Relaxed structures from a DFT study of these cases:
- Pt on Si's site with added H near the interface of SiO2 on Si(001)
- Pt on Si's site near the interface of SiO2 on Si(001)

They can include metastable forms and reference structures, such as a clean host or a free molecule. Learned potentials proposed many of the starting structures, and made any amorphous part.

A periodic cell (H6O86PtSi165, charge -1, net moment 1 μB), relaxed in r2SCAN:
258
Lattice="12.1738 0 0 0 12.1738 0 -0.3008 0.1299 29.8115" pbc="T T T"
O 5.958 6.055 0.096
Si 9.331 11.242 0.118
O 3.79 1.388 0.199
Si 2.448 8.945 0.392
Si 2.24 0.921 0.53
O 10.393 10.08 0.468
Si 4.471 5.539 0.637
Si 11.713 7.676 0.625
Si 7.087 10.556 0.626
Si 5.268 1.918 0.692
Si 11.884 3.907 0.721
Si 7.441 6.606 0.676
Si 9.538 3.276 0.891
O 9.849 0.29 1.028
Si 2.297 10.979 1.664
Si 3.494 7.33 1.811
Si 6.088 0.074 1.916
Si 1.093 2.433 1.936
Si 7.173 8.578 1.928
Si 10.886 9.427 1.915
Si 8.388 4.953 2.038
Si 12.078 5.865 1.975
Si 4.798 3.726 2.072
Si 9.635 1.393 2.225
Si 4.142 11.559 3.131
Si 5.292 8 3.235
Si 0.491 10.418 3.151
Si 2.891 3.133 3.315
Si 1.74 6.638 3.251
Si 9.013 9.084 3.317
Si 7.77 0.69 3.433
Si 11.562 1.786 3.441
Si 6.613 4.278 3.415
Si 10.224 5.553 3.383
Si 1.093 8.549 4.532
Si 3.516 1.207 4.561
Si 5.955 6.173 4.643
Si 4.701 9.8 4.61
Si 8.407 10.951 4.65
Si 10.85 3.677 4.69
Si 2.335 4.915 4.716
Si 12.108 12.112 4.709
Si 7.16 2.476 4.798
Si 9.62 7.341 4.755
Si 1.76 0.588 6.025
Si 5.281 1.837 6.037
Si 0.496 4.301 6.044
Si 4.161 5.53 6.046
Si 11.494 7.969 6.012
Si 2.887 9.156 5.972
Si 6.54 10.374 5.975
Si 10.236 11.547 6.01
Si 9.031 3.069 6.067
Si 7.763 6.74 6.051
Si 9.63 1.204 7.358
Si 1.133 2.445 7.355
Si 4.712 3.682 7.405
Si 8.388 4.901 7.399
Si 12.072 6.133 7.386
Si 3.516 7.358 7.381
Si 7.138 8.579 7.373
Si 10.861 9.768 7.399
Si 2.317 10.945 7.413
Si 5.936 12.179 7.371
Si 7.782 0.627 8.701
Si 11.476 1.799 8.672
Si 6.555 4.282 8.75
Si 10.232 5.519 8.726
Si 8.98 9.202 8.69
Si 2.89 3.099 8.795
Si 1.711 6.72 8.767
Si 5.336 7.96 8.754
Si 0.493 10.348 8.805
Si 4.138 11.565 8.774
Si 10.879 3.619 10.002
Si 9.547 7.372 10.013
Si -0.089 0.048 10.117
Si 3.537 1.253 10.113
Si 7.186 2.442 10.07
Si 5.899 6.106 10.105
Si 8.408 11.015 10.093
Si 2.282 4.928 10.194
Si 1.066 8.487 10.17
Si 4.732 9.752 10.155
Si 9.05 3.063 11.354
Si 7.76 6.729 11.396
Si 1.725 0.668 11.502
Si 5.383 1.86 11.457
Si 0.406 4.274 11.502
Si 11.317 7.875 11.452
Si 2.917 9.074 11.518
Si 6.597 10.396 11.469
Si 10.243 11.644 11.458
Si 4.127 5.537 11.565
Si 11.122 5.801 12.611
Si 8.689 4.969 12.656
Si 6.012 0.066 12.835
Si 9.713 1.35 12.819
Si 7.2 8.547 12.79
Si 10.822 9.774 12.755
Si 2.321 10.956 12.785
Si 1.22 2.526 12.902
Si 4.91 3.697 12.853
Si 3.419 7.288 13.006
Si 5.37 7.977 14.146
Si 9.026 9.184 14.13
Si 0.476 10.341 14.104
Si 4.151 11.559 14.134
Si 7.875 0.759 14.16
Si 11.536 1.99 14.243
Si 6.804 4.306 14.209
Si 3.122 3.07 14.3
Pt 1.552 6.674 14.38
Si 11.496 5.97 14.853
Si 8.413 11.064 15.435
Si -0.1 12.195 15.42
Si 6.09 6.194 15.453
Si 4.79 9.784 15.546
Si 3.629 1.128 15.622
Si 2.536 4.934 15.621
Si 9.858 7.506 15.555
Si 0.984 8.579 15.608
Si 7.269 2.449 15.728
Si 11.108 3.791 15.757
Si 8.035 6.622 16.649
Si 1.797 0.137 16.8
Si 2.827 9.373 16.81
Si 6.47 10.944 16.759
Si 10.283 11.537 16.77
Si 9.012 3.624 16.898
Si 5.603 1.086 16.97
Si 4.401 5.595 16.97
Si 11.248 8.662 17.049
Si 0.843 4.307 17.1
O 8.373 5.11 17.178
O 2.347 10.857 17.335
O 10.755 10.149 17.52
H 4.876 4.389 17.721
O 0.502 5.785 17.728
H 9.963 0.374 17.814
O 7.864 7.654 17.906
O 1.264 0.835 18.179
O 3.094 8.437 18.153
O 6.922 10.194 18.169
O 9.333 3.155 18.442
O 1.216 3.438 18.439
O 11.402 7.906 18.494
Si 4.185 7.315 18.623
Si 7.05 8.707 18.805
Si 11.796 6.406 18.915
O 5.556 8.123 18.979
Si 1.659 2.063 19.139
O 10.461 5.523 19.112
Si 4.714 1.303 19.204
O 3.267 2.06 19.338
Si 9.76 4.169 19.638
O 4.514 11.963 19.82
O 3.763 6.695 20.092
O 5.701 2.133 20.195
O 0.535 6.436 20.233
O 7.858 8.826 20.202
O 0.846 1.887 20.535
O 10.84 3.392 20.526
O 8.47 4.619 20.481
H 2.231 11.046 20.482
O 6.111 5.701 20.791
Si 3.555 11.371 21.009
O 8.055 1.481 21.096
O 8.738 11.141 21.144
O 10.629 0.847 21.188
Si 11.588 2.164 21.229
H 2.37 8.199 21.244
Si 4.727 6.334 21.355
Si 6.603 2.034 21.527
Si 7.311 4.922 21.535
Si 8.132 9.693 21.533
Si 9.138 0.43 21.67
Si 0.592 6.958 21.744
O 4.195 10.035 21.664
O 1.825 7.971 22.001
O 6.767 3.52 22.147
O 11.362 7.682 22.084
O 3.416 0.318 22.175
O 5.099 7.662 22.195
O 4.019 5.218 22.291
O 6.724 9.82 22.31
O 9.192 9.015 22.531
Si 5.248 9.223 22.574
O 5.907 1.081 22.652
O 0.733 5.647 22.68
O 11.804 2.625 22.768
O 7.808 5.847 22.774
Si 4.37 1.124 23.193
O 3.909 2.667 23.151
O 9.994 4.559 23.23
Si 10.402 8.24 23.239
O 9.019 0.514 23.286
Si 3.886 4.218 23.554
Si 11.015 3.49 23.884
Si 8.978 5.646 23.872
O 9.769 7.029 24.122
Si 1.077 5.275 24.203
O 11.277 9.167 24.247
O 4.986 9.409 24.174
O 2.467 4.482 24.272
O 11.285 0.209 24.47
Si 9.84 0.917 24.606
O 4.248 0.445 24.67
O 5.044 4.5 24.661
O 10.095 2.503 24.773
O -0.077 4.289 24.786
O 1.147 6.641 25.048
O 1.693 11.981 24.956
O 4.795 7.039 25.123
O 8.394 5.107 25.272
Si 5.43 8.492 25.437
O 7.058 8.48 25.595
Si 0.218 12.145 25.607
Si 3.087 12.271 25.745
Si 4.936 5.604 25.842
O 9.05 0.432 25.906
Si 11.174 9.377 25.857
O 9.582 9.42 26.127
O -0.242 10.746 26.324
O 0.309 1.316 26.548
Si 1.118 7.369 26.485
O 2.255 8.521 26.491
O 11.862 8.126 26.644
Si 8.057 9.252 26.622
O 2.904 1.39 26.716
Si 7.738 5.063 26.74
O 6.268 5.731 26.737
O 3.314 11.002 26.717
O 3.664 5.238 26.751
O 7.434 10.738 26.812
O 4.814 8.966 26.864
O 7.443 3.54 27.177
Si 3.321 9.475 27.244
Si 8.25 12.085 27.185
Si 1.551 1.924 27.442
O 1.738 3.544 27.598
O 1.387 6.209 27.604
O 7.233 1.024 27.745
Si 2.472 4.996 27.805
O 8.712 5.862 27.765
O 8.135 8.455 28.024
Si 7.258 2.504 28.396
O 9.292 11.73 28.367
Si 8.716 7.141 28.796
O 3.01 9.378 28.832
O 1.255 1.206 28.866
H -0.195 4.279 29.121
O 5.864 2.609 29.23
H 6.007 10.476 29.188
O 8.533 2.775 29.345
O 3.158 5.128 29.266
O 10.249 7.421 29.311
O 0.65 8.454 29.798

A periodic cell (H6O86PtSi165, charge -1, net moment 1 μB), relaxed in r2SCAN:
258
Lattice="12.1738 0 0 0 12.1738 0 -0.3008 0.1299 29.8115" pbc="T T T"
O 5.992 6.076 0.097
Si 9.382 11.247 0.117
O 3.832 1.391 0.2
Si 2.479 8.949 0.406
Si 2.284 0.924 0.54
O 10.45 10.097 0.484
Si 4.502 5.556 0.632
Si 11.746 7.677 0.632
Si 7.139 10.567 0.635
Si 5.308 1.926 0.697
Si 11.934 3.915 0.73
Si 7.477 6.625 0.675
Si 9.585 3.293 0.892
O 9.899 0.319 0.994
Si 2.348 10.983 1.68
Si 3.541 7.343 1.825
Si 6.138 0.086 1.922
Si 1.147 2.441 1.943
Si 7.226 8.593 1.939
Si 10.935 9.432 1.928
Si 8.44 4.975 2.034
Si 12.13 5.873 1.982
Si 4.845 3.743 2.067
Si 9.69 1.401 2.212
Si 4.199 11.565 3.145
Si 5.348 8.015 3.246
Si 0.543 10.419 3.167
Si 2.947 3.147 3.316
Si 1.791 6.646 3.263
Si 9.066 9.1 3.333
Si 7.833 0.697 3.428
Si 11.615 1.785 3.438
Si 6.669 4.291 3.408
Si 10.276 5.564 3.386
Si 1.155 8.556 4.549
Si 3.575 1.226 4.561
Si 6.023 6.186 4.646
Si 4.776 9.813 4.632
Si 10.918 3.683 4.68
Si 2.397 4.925 4.725
Si 8.47 10.973 4.668
Si -0.018 12.116 4.72
Si 7.237 2.489 4.785
Si 9.685 7.354 4.763
Si 1.81 0.614 6.017
Si 5.362 1.842 6.019
Si 0.554 4.314 6.047
Si 4.234 5.537 6.045
Si 11.553 7.983 6.027
Si 2.958 9.165 5.982
Si 6.621 10.386 6.008
Si 10.292 11.566 6.046
Si 9.111 3.076 6.059
Si 7.833 6.748 6.061
Si 6.011 0.033 7.387
Si 9.706 1.242 7.394
Si 1.178 2.46 7.366
Si 4.813 3.682 7.383
Si 8.489 4.905 7.389
Si -0.035 6.145 7.393
Si 3.599 7.363 7.386
Si 7.235 8.582 7.404
Si 10.913 9.773 7.426
Si 2.385 10.978 7.39
Si 7.856 0.658 8.73
Si 11.53 1.871 8.743
Si 2.989 3.084 8.742
Si 6.67 4.267 8.723
Si 10.309 5.535 8.748
Si 1.786 6.735 8.758
Si 5.426 7.957 8.765
Si 9.069 9.169 8.771
Si 0.562 10.41 8.775
Si 4.196 11.583 8.762
Si -0.04 0.08 10.134
Si 3.588 1.258 10.111
Si 7.274 2.474 10.12
Si 10.947 3.71 10.108
Si 2.407 4.899 10.115
Si 6.079 6.092 10.07
Si 9.672 7.329 10.122
Si 1.153 8.56 10.105
Si 4.807 9.773 10.133
Si 8.47 11.029 10.102
Si 4.286 5.466 11.423
Si 1.772 0.686 11.52
Si 5.429 1.857 11.457
Si 9.113 3.12 11.467
Si 0.593 4.325 11.499
Si 7.862 6.696 11.495
Si 11.501 7.942 11.461
Si 2.977 9.109 11.474
Si 6.642 10.428 11.456
Si 10.288 11.662 11.473
Si 6.03 0.069 12.849
Si 4.836 3.658 12.839
Si 0.062 6.175 12.837
Si 3.65 7.232 12.778
Si 7.247 8.587 12.758
Si 10.872 9.798 12.767
Si 2.355 10.962 12.784
Si 9.72 1.334 12.858
Si 1.202 2.531 12.934
Si 8.505 4.885 12.906
Si 5.422 8.021 14.101
Si 9.026 9.238 14.112
Si 0.515 10.355 14.117
Si 4.149 11.606 14.141
Si 7.863 0.776 14.195
Si 6.624 4.248 14.246
Si 10.419 5.561 14.175
Pt 1.84 6.953 14.163
Si 11.52 1.93 14.292
Si 3.051 3.163 14.312
Si 6.119 6.238 15.401
Si 9.794 7.452 15.409
Si 2.724 5.274 15.463
Si 4.767 9.793 15.521
Si 8.389 11.079 15.468
Si -0.111 12.139 15.481
Si 3.565 1.189 15.619
Si 1.017 8.591 15.607
Si 10.872 3.763 15.675
Si 7.13 2.429 15.764
O 1.528 5.07 16.557
Si 8.02 6.656 16.615
Si 1.791 0.134 16.827
Si 2.826 9.394 16.822
Si 6.419 10.953 16.765
Si 10.279 11.382 16.819
Si 8.849 3.605 16.894
Si 11.285 8.488 16.9
Si 5.502 1.083 16.996
Si 4.508 5.704 16.959
O 8.311 5.136 17.16
Si 0.271 4.466 17.349
O 10.656 9.901 17.448
O 2.445 10.9 17.355
H 4.894 4.43 17.646
O 7.82 7.704 17.852
H 10.028 0.137 17.954
O 1.25 0.767 18.233
O 11.503 7.597 18.249
O 3.119 8.463 18.165
O 6.861 10.221 18.186
O 0.879 3.329 18.35
O 9.211 3.145 18.433
Si 4.212 7.352 18.639
Si 11.629 6.093 18.822
Si 7.046 8.735 18.808
Si 1.529 2.078 19.113
O 5.568 8.139 19.078
Si 4.565 1.385 19.206
O 10.144 5.584 19.247
O 3.145 2.221 19.271
Si 9.58 4.131 19.672
O 4.306 12.059 19.82
O 0.4 6.178 20.139
O 3.716 6.696 20.078
O 5.577 2.174 20.207
O 7.909 8.85 20.169
O 0.763 1.894 20.534
O 10.752 3.397 20.485
O 8.28 4.435 20.547
H 2.137 10.953 20.556
O 6.027 5.694 20.831
H 2.369 7.861 20.944
Si 3.446 11.382 21.038
O 7.947 1.515 21.124
O 10.53 0.876 21.181
Si 11.502 2.182 21.214
O 8.637 11.185 21.156
Si 4.645 6.337 21.373
Si 6.478 2.033 21.541
Si 8.132 9.695 21.523
Si 7.176 4.871 21.604
Si 0.523 6.858 21.593
O 1.712 7.949 21.644
Si 9.045 0.469 21.685
O 4.235 10.117 21.671
O 11.327 7.603 22.015
O 3.27 0.319 22.213
O 6.585 3.496 22.235
O 4.979 7.675 22.206
O 3.926 5.219 22.299
O 6.734 9.714 22.32
O 9.252 9.069 22.484
O 5.794 1.02 22.615
O 0.764 5.638 22.634
Si 5.22 9.228 22.575
O 11.74 2.651 22.746
O 7.722 5.818 22.801
Si 4.275 1.103 23.198
O 3.849 2.657 23.17
O 9.941 4.573 23.194
Si 10.416 8.221 23.181
O 8.97 0.551 23.303
Si 3.835 4.21 23.564
Si 10.968 3.521 23.866
Si 8.936 5.655 23.858
O 9.721 7.046 24.066
Si 1.056 5.295 24.173
O 11.317 9.115 24.2
O 4.971 9.417 24.178
O 2.425 4.471 24.3
O 11.267 0.251 24.465
Si 9.818 0.951 24.608
O 5.014 4.506 24.647
O 4.217 0.428 24.677
O 10.065 2.538 24.775
O -0.128 4.34 24.752
O 1.142 6.663 25.015
O 1.669 11.992 24.958
O 4.795 7.043 25.13
O 8.407 5.12 25.279
Si 5.425 8.499 25.437
O 7.052 8.482 25.593
Si 0.194 12.157 25.604
Si 4.933 5.601 25.837
Si 11.176 9.36 25.805
Si 3.06 12.265 25.756
O 9.054 0.457 25.918
O 9.58 9.413 26.047
O -0.264 10.739 26.28
Si 1.113 7.365 26.468
O 2.254 8.512 26.5
O 0.297 1.309 26.574
O 11.856 8.123 26.624
Si 8.073 9.253 26.597
O 2.895 1.389 26.721
Si 7.748 5.06 26.744
O 6.27 5.71 26.729
O 3.283 10.998 26.728
O 3.668 5.234 26.754
O 7.456 10.74 26.806
O 4.813 8.977 26.863
O 7.471 3.53 27.173
Si 3.317 9.471 27.249
Si 8.274 12.081 27.196
Si 1.548 1.92 27.458
O 1.745 3.541 27.62
O 1.378 6.196 27.579
O 7.27 1.016 27.788
Si 2.475 4.999 27.807
O 8.717 5.86 27.772
O 8.19 8.463 28
Si 7.297 2.51 28.407
O 9.332 11.703 28.356
Si 8.746 7.15 28.79
O 3.031 9.373 28.84
O 1.278 1.199 28.885
H -0.146 4.289 29.131
O 5.903 2.624 29.24
H 6.059 10.478 29.197
O 8.575 2.803 29.345
O 3.169 5.162 29.266
O 10.279 7.42 29.319
O 0.683 8.459 29.808

A periodic cell (H6O86PtSi165, charge -2), relaxed in r2SCAN:
258
Lattice="12.1738 0 0 0 12.1738 0 -0.3008 0.1299 29.8115" pbc="T T T"
O 5.957 6.058 0.094
Si 9.329 11.245 0.12
O 3.79 1.391 0.196
Si 2.445 8.948 0.394
Si 2.241 0.923 0.534
O 10.394 10.088 0.472
Si 4.469 5.543 0.639
Si 11.711 7.68 0.629
Si 7.086 10.559 0.631
Si 5.268 1.92 0.695
Si 11.883 3.91 0.725
Si 7.439 6.609 0.68
Si 9.537 3.281 0.896
O 9.843 0.302 1.019
Si 2.297 10.981 1.668
Si 3.493 7.332 1.813
Si 6.088 0.078 1.921
Si 1.093 2.435 1.94
Si 7.173 8.581 1.933
Si 10.886 9.431 1.921
Si 8.387 4.958 2.042
Si 12.076 5.869 1.978
Si 4.797 3.729 2.073
Si 9.634 1.396 2.228
Si 4.142 11.56 3.137
Si 5.29 8.002 3.24
Si 0.491 10.418 3.157
Si 2.891 3.135 3.319
Si 1.739 6.641 3.255
Si 9.013 9.085 3.323
Si 7.771 0.692 3.439
Si 11.561 1.786 3.445
Si 6.612 4.281 3.418
Si 10.223 5.555 3.388
Si 1.093 8.55 4.539
Si 3.515 1.209 4.566
Si 5.955 6.175 4.649
Si 4.7 9.8 4.616
Si 10.849 3.678 4.695
Si 2.335 4.917 4.721
Si 8.406 10.951 4.657
Si 12.108 12.114 4.715
Si 7.16 2.479 4.801
Si 9.62 7.342 4.763
Si 1.76 0.59 6.033
Si 5.281 1.84 6.041
Si 0.495 4.303 6.05
Si 11.495 7.968 6.02
Si 2.886 9.156 5.981
Si 6.539 10.372 5.984
Si 10.237 11.547 6.017
Si 9.03 3.072 6.075
Si 4.16 5.533 6.052
Si 7.762 6.74 6.06
Si 9.631 1.206 7.364
Si 1.133 2.448 7.363
Si 4.712 3.685 7.412
Si 8.389 4.903 7.412
Si 12.073 6.132 7.396
Si 3.514 7.358 7.392
Si 7.136 8.576 7.385
Si 10.861 9.767 7.407
Si 2.316 10.945 7.421
Si 5.933 12.181 7.374
Si 7.781 0.627 8.702
Si 11.475 1.802 8.681
Si 10.235 5.519 8.739
Si 8.982 9.196 8.699
Si 2.89 3.108 8.803
Si 6.552 4.286 8.761
Si 1.711 6.719 8.781
Si 5.333 7.957 8.768
Si 0.494 10.343 8.816
Si 4.139 11.566 8.779
Si 10.886 3.621 10.019
Si 9.557 7.373 10.032
Si -0.09 0.047 10.121
Si 3.536 1.258 10.114
Si 7.188 2.44 10.073
Si 5.888 6.103 10.126
Si 8.405 11.014 10.094
Si 2.282 4.93 10.215
Si 1.068 8.486 10.187
Si 4.724 9.752 10.163
Si 9.049 3.064 11.36
Si 7.761 6.721 11.402
Si 1.725 0.675 11.502
Si 5.385 1.857 11.458
Si 0.407 4.28 11.529
Si 11.326 7.869 11.48
Si 2.919 9.065 11.536
Si 6.597 10.388 11.47
Si 10.238 11.644 11.459
Si 4.115 5.545 11.6
Si 11.111 5.796 12.643
Si 8.696 4.967 12.669
Si 6.012 0.057 12.833
Si 9.715 1.35 12.823
Si 7.202 8.539 12.794
Si 10.826 9.785 12.762
Si 2.317 10.963 12.776
Si 1.224 2.521 12.916
Si 4.902 3.682 12.862
Si 3.384 7.292 13.048
Si 5.37 7.955 14.14
Si 9.03 9.176 14.131
Si 0.464 10.413 14.106
Si 4.16 11.517 14.126
Si 7.875 0.751 14.158
Si 6.801 4.292 14.209
Si 11.527 2.013 14.255
Si 3.142 2.997 14.318
Pt 1.6 6.654 14.468
Si 11.545 5.98 14.868
Si 8.41 11.053 15.431
Si -0.111 12.233 15.431
Si 6.083 6.174 15.456
Si 9.863 7.489 15.543
Si 0.969 8.625 15.516
Si 4.787 9.75 15.543
Si 3.639 1.07 15.611
Si 2.554 4.844 15.593
Si 7.269 2.438 15.727
Si 11.093 3.813 15.743
Si 8.036 6.612 16.639
Si 6.464 10.927 16.748
Si 1.8 0.115 16.804
Si 2.793 9.358 16.776
Si 10.278 11.532 16.769
Si 9.015 3.618 16.889
Si 5.604 1.066 16.96
Si 4.396 5.535 16.966
Si 11.271 8.672 17.001
Si 0.861 4.267 17.079
O 8.368 5.101 17.182
O 2.358 10.842 17.349
O 10.751 10.142 17.514
O 0.553 5.749 17.724
H 9.941 0.355 17.822
H 4.947 4.393 17.766
O 7.86 7.634 17.91
O 3.068 8.4 18.11
O 1.283 0.801 18.198
O 6.92 10.181 18.164
O 9.329 3.151 18.442
O 1.174 3.405 18.448
O 11.449 7.895 18.441
Si 4.169 7.291 18.582
Si 7.034 8.691 18.789
Si 11.825 6.395 18.872
O 5.536 8.112 18.952
Si 1.655 2.046 19.139
O 10.482 5.519 19.08
Si 4.71 1.304 19.187
O 3.265 2.064 19.343
Si 9.773 4.176 19.618
O 4.514 11.969 19.823
O 3.758 6.699 20.081
O 5.698 2.134 20.183
O 0.528 6.429 20.219
O 7.827 8.817 20.202
O 0.847 1.867 20.545
O 10.842 3.393 20.523
O 8.495 4.641 20.478
H 2.226 11.047 20.481
O 6.122 5.713 20.778
Si 3.55 11.375 21.003
O 8.051 1.477 21.093
O 8.731 11.136 21.143
O 10.623 0.845 21.186
Si 11.586 2.161 21.219
H 2.418 8.096 21.207
Si 4.733 6.34 21.332
Si 6.6 2.04 21.511
Si 7.322 4.93 21.517
Si 8.121 9.687 21.523
Si 9.134 0.427 21.664
Si 0.59 6.963 21.719
O 4.198 10.045 21.665
O 1.82 7.987 21.953
O 6.773 3.528 22.126
O 11.369 7.693 22.082
O 3.411 0.319 22.176
O 5.096 7.665 22.187
O 4.032 5.221 22.276
O 6.724 9.82 22.322
O 9.187 9.009 22.519
O 5.903 1.095 22.648
Si 5.244 9.226 22.569
O 0.732 5.656 22.668
O 11.8 2.622 22.763
O 7.806 5.848 22.771
O 3.901 2.673 23.148
Si 4.366 1.13 23.184
O 9.993 4.56 23.23
Si 10.4 8.243 23.229
O 9.017 0.513 23.283
Si 3.889 4.227 23.539
Si 11.016 3.49 23.876
Si 8.977 5.648 23.866
O 9.771 7.031 24.115
Si 1.077 5.284 24.187
O 11.267 9.174 24.243
O 4.979 9.407 24.171
O 2.472 4.501 24.259
O 11.284 0.211 24.469
Si 9.839 0.92 24.6
O 4.246 0.454 24.666
O 5.046 4.503 24.652
O 10.097 2.505 24.771
O -0.072 4.291 24.773
O 1.143 6.647 25.039
O 1.691 11.982 24.956
O 4.789 7.04 25.123
O 8.396 5.113 25.271
Si 5.424 8.493 25.434
O 7.053 8.482 25.596
Si 0.217 12.146 25.606
Si 3.087 12.275 25.74
Si 4.934 5.602 25.836
O 9.052 0.434 25.903
Si 11.168 9.378 25.853
O 9.577 9.42 26.129
O -0.245 10.747 26.321
O 0.309 1.316 26.549
Si 1.116 7.372 26.478
O 2.251 8.526 26.486
O 11.859 8.127 26.638
Si 8.052 9.255 26.623
O 2.903 1.392 26.714
Si 7.738 5.068 26.738
O 3.665 5.231 26.746
O 6.266 5.732 26.732
O 3.315 11.005 26.712
O 7.432 10.743 26.808
O 4.809 8.966 26.862
O 7.444 3.545 27.177
Si 3.317 9.479 27.242
Si 8.252 12.088 27.183
Si 1.551 1.923 27.444
O 1.737 3.545 27.598
O 1.388 6.21 27.594
O 7.238 1.03 27.743
Si 2.472 4.997 27.802
O 8.709 5.87 27.763
O 8.129 8.459 28.025
Si 7.26 2.509 28.398
O 9.29 11.727 28.366
Si 8.712 7.147 28.8
O 3.003 9.382 28.828
O 1.256 1.206 28.867
H -0.198 4.281 29.124
O 5.864 2.609 29.229
H 6.009 10.48 29.191
O 8.535 2.783 29.345
O 3.158 5.134 29.261
O 10.246 7.429 29.311
O 0.648 8.457 29.797
